Calculated properties

According to optPBE-vdW, Ru₄IrCu₃Al₈ (Amm2, No. 38) has a DOS near EF (about ±0.4 eV) of 0.371 states/eV per atom.